r²SCAN run on InAl₃As₄ (space group P4̄3m), Zr_In defect, chemically ordered alloy finished: distance between Zr and its nearest neighbor As in the +1 charge state = 2.61 angstrom, off-center displacement of Zr (charge state +1) = 0.01 angstrom, distance between Zr and its nearest neighbor As in the 0 charge state = 2.62 angstrom, off-center displacement of Zr (charge state 0) = 0.01 angstrom